Al2O3 on GaN(0001), O atom (bonded to 3 Al at 1.81 to 1.95 Å; 2.6 Å from the defect's centre; 3.1 Å into the amorphous Al2O3 from the interface at the Ga face (0001) of GaN) at an O vacancy (charge 0; 1.1 Å into the amorphous Al2O3 from the interface at the Ga face (0001) of GaN) in a stack by PBEsol ΔSCF on HSE06 geometries (remark: atoms' shifts narrowly missed their lab check; one small model of the interface; the glass has partly ordered) => O 1s core-electron binding energy shift (ΔCEBE), zeroed at the interior average of the amorphous Al2O3 film without the defect -0.43 eV, initial-state component of the O 1s binding-energy shift, referenced to the average peak position inside the pristine a-Al2O3 -0.01 eV, final-state contribution to the O 1s core-level shift relative to the mean line inside defect-free amorphous Al2O3 -0.42 eV
a-Si3N4 whose surface holds 4.3 F and 4.3 NH per nm², O atom (in O2; bonded to O) of reacted O3 (split into O (on N) and O2 (on Si)), at a coverage of 0.86/nm² by PBEsol ΔSCF on r²SCAN+rVV10 geometries (remark: not checked against measurements; one small patch, and a learned potential made the glass; the surface is metastable, as it has a lower form; other products may be lower; less sure, as electrons probably drifted into a level that the hole pulls down) => O 1s XPS binding-energy shift relative to O bonded to 2 O in O3 gas -10.47 eV
amorphous Ga-Zn oxide (Ga:Zn = 5:1), O atom (of those within 4 Å) whose 1s level changes most at an O vacancy holding one H (charge +1) by r²SCAN ΔSCF (remark: not checked against measurements; a learned potential made the glass; without the cell's charged background, about 0.2 eV higher per unit of positive charge; some sites include a lasting rearrangement of the glass) => average O 1s chemical shift from the mean oxygen binding energy in the defect-free film (24 sites) 0.07 eV, shift in O 1s core-electron binding energy (ΔCEBE) from the O average of the film without defects, minimum of 24 sites -1.25 eV, O 1s core-level shift (CLS) from the mean O 1s BE of the defect-free film, maximum across 24 sites 1.08 eV, O 1s core-level binding energy shift relative to the O average in the defect-free film, averaged over the 9 sites bonded to 2 Ga and 1 Zn -0.07 eV, ΔEB(O 1s) relative to the O average in the defect-free film (mean of the 12 sites coordinated to 3 Ga) 0.29 eV
amorphous In-Ga oxide (In:Ga = 3:1), O atom (of those within 4 Å) whose 1s level changes most at an O vacancy holding one H (charge +1) by HSE06 ΔSCF on r²SCAN geometries (remark: not checked against measurements; a learned potential made the glass; without the cell's charged background, about 0.2 eV higher per unit of positive charge; some sites aren't minima in HSE06; some sites include a lasting rearrangement of the glass) => ΔEB(O 1s) relative to the O average in the defect-free film (mean of the 7 sites coordinated to 4 In) 0.09 eV
amorphous 1:4:1 indium-gallium-zinc oxide, O atom (neighbours Zn at 1.88 Å (which has 4 O), Ga at 1.88 Å (4 O), Ga at 1.90 Å (5 O); 2.03 Å from the defect) at an O vacancy (charge +2; the missing O was bonded to 1 In, 2 Ga and 1 Zn; nearest metals Ga at 1.9 Å, Zn at 2.2 Å, In at 2.3 Å, Ga at 2.4 Å and Ga at 3.5 Å) by LAK ΔSCF on r²SCAN geometries (remark: not checked against measurements; a learned potential made the glass; includes a lasting rearrangement of the glass; without the cell's charged background, about 0.2 eV higher per unit of positive charge) => O 1s binding energy relative to the average for oxygen in the defect-free film 0.25 eV
amorphous Al2O3 film on amorphous InGaZn4O7, O atom (bonded to 3 Al at 1.79 to 1.87 Å; 2.1 Å from the defect's centre; 2.0 Å into the amorphous Al2O3 from the interface) at an O vacancy with added 2 H (charge +2; 1.2 Å into the amorphous Al2O3 from the interface) in a stack by HSE06 ΔSCF (remark: atoms' shifts narrowly missed their lab check; one small model of the interface; includes a wider rearrangement of the stack) => O 1s core-electron binding energy shift (ΔCEBE), zeroed at the interior average of the amorphous Al2O3 film without the defect 0.40 eV
a-GaZnO (Ga:Zn = 1:1), O atom (neighbours Ga at 1.79 Å (which has 4 O), Zn at 1.96 Å (4 O), Zn at 1.99 Å (4 O)), defect-free, melt-quenched sample 4 by LAK ΔSCF on r²SCAN geometries (remark: not checked against measurements; a learned potential made the glass) => O 1s binding energy relative to the average for oxygen in the defect-free film -0.55 eV
gaseous butanal, O atom (bonded to C), isolated molecule by all-electron r²SCAN ΔSCF on r²SCAN+rVV10 geometries => O 1s binding energy shift relative to O bonded to 2 H in gas-phase H2O -1.70 eV
non-crystalline In2O3, O atom (of a hydroxyl; neighbours In at 2.21 Å (which has 5 O), In at 2.30 Å (5 O), In at 2.37 Å (6 O); H at 0.988 Å; 0.99 Å from the defect) at interstitial H (charge -1; as a hydroxyl; nearest metals In at 2.3 Å, In at 2.6 Å, In at 2.7 Å, In at 2.9 Å and In at 3.0 Å) by r²SCAN ΔSCF (remark: a learned potential made the glass; metals trap two of the electrons, and in HSE06 such forms are almost never as stable as charge +1; includes a lasting rearrangement of the glass; without the cell's charged background, about 0.2 eV higher per unit of positive charge) => O 1s binding energy relative to the average for oxygen in the defect-free film 1.27 eV
(010)-oriented monoclinic ZrO2 between two (001)-oriented TiN electrodes with O added at an areal density of 5.5 nm⁻², O atom (bonded to 1 Mg at 1.99 Å and 2 Zr at 2.00 to 2.05 Å; bonded to the added Mg; 4.2 Å into the monoclinic ZrO2(010) from the electrode's outer plane) at Mg on Zr's site (3.2 Å into the monoclinic ZrO2(010) from the electrode's outer plane) in a stack by PBEsol ΔSCF on r²SCAN geometries (remark: atoms' shifts narrowly missed their lab check; one small model of the interface; includes a wider rearrangement of the stack; the shift's zero is unsure by a few tenths of an eV) => O 1s binding energy shift referenced to the average in defect-free monoclinic ZrO2(010) at 3–5.5 Å from the metal -0.63 eV, initial-state part of the O 1s XPS chemical shift, measured from the mean line position 3–5.5 Å away from the metal in (010)-oriented monoclinic ZrO2 with the defect absent -0.80 eV, core-hole screening contribution to the O 1s BE shift, referenced to the average over sites 3–5.5 Å from the metal in defect-free m-ZrO2(010) 0.17 eV
amorphous 2:1:3 indium-gallium-zinc oxide, O atom (neighbours Ga at 1.88 Å (which has 4 O), In at 2.18 Å (5 O), In at 2.25 Å (4 O), In at 2.34 Å (5 O); 2.6 Å from the defect) at an O vacancy (charge 0; the missing O was bonded to 3 In; nearest metals In at 1.9 Å, In at 2.0 Å, In at 2.6 Å, Ga at 2.7 Å and Ga at 3.2 Å) by HSE06 ΔSCF on r²SCAN geometries (remark: not checked against measurements; a learned potential made the glass) => O 1s binding energy relative to the average for oxygen in the defect-free film -0.12 eV
amorphous ZrO2 on amorphous Al2O3, O atom (bonded to 3 Al at 1.72 to 1.82 Å; 2.3 Å from the defect's centre; 2.6 Å into the amorphous Al2O3 from the interface) at an O vacancy (charge 0; 4.2 Å into the amorphous Al2O3 from the interface) in a stack by HSE06 ΔSCF (remark: atoms' shifts narrowly missed their lab check; one small model of the interface; includes this model's interface dipole) => O 1s core-electron binding energy shift (ΔCEBE), zeroed at the interior average of the amorphous ZrO2 film without the defect 1.00 eV
monoclinic ZrO2(-111) hydroxylated to 4.5 bridged OH groups/nm², O atom (bonded to C and Hf; accepting an H bond from O; one of 2 alike) of intact adsorbed Hf(OMe)4, at a coverage of 0.75/nm² by PBEsol ΔSCF on r²SCAN+rVV10 geometries (remark: not checked against measurements; a bond of the surface opens) => O 1s CLS vs. the central O of C–O–Hf in gaseous Hf(OMe)4 -1.18 eV
amorphous Al2O3 film on amorphous InGaZnO4, O atom (bonded to 1 H at 0.96 Å, 1 Zn at 2.01 Å and 2 In at 2.21 to 2.46 Å; bonded to the added H; 2.0 Å into the amorphous InGaZnO4 from the interface) at an O vacancy with added H (charge +3; 1.6 Å into the amorphous InGaZnO4 from the interface) in a stack by r²SCAN ΔSCF on HSE06 geometries (remark: atoms' shifts narrowly missed their lab check; one small model of the interface; includes a wider rearrangement of the stack; an unsure alignment; atoms move off their sites; the passivant doesn't stay bonded at the defect) => O 1s core-electron binding energy shift (ΔCEBE), zeroed at the interior average of the amorphous InGaZnO4 film without the defect 2.87 eV
Ir(111)-(2×2) with 0.25 ML of O in fcc sites, O atom (bonded to H and Si, and to Ir of the surface; donating an H bond to O) of intact adsorbed SiMe3(OH), at a coverage of 0.98/nm² by r²SCAN ΔSCF on r²SCAN+rVV10 geometries (remark: not checked against measurements) => core-level O 1s binding-energy shift (relative to O bonded to H and Si in gaseous SiMe3(OH), after adding the adsorbate-free surface's work function) -0.29 eV, initial-state part of the O 1s shift (relative to O bonded to H and Si in gaseous SiMe3(OH), after adding the adsorbate-free surface's work function) 2.58 eV, final-state (screening) part of the O 1s shift (relative to O bonded to H and Si in gaseous SiMe3(OH), after adding the adsorbate-free surface's work function) -2.87 eV
monoclinic HfO2(001) hydroxylated to 7.6 bridged OH groups/nm², O atom (bonded to C, and to Hf of the surface) of intact adsorbed HCOOH, at a coverage of 0.95/nm² by PBEsol ΔSCF on r²SCAN+rVV10 geometries (remark: not checked against measurements; at best metastable, as a reacted form is lower) => ΔBE(O 1s) vs. O bonded to C in HCOOH(g) -0.76 eV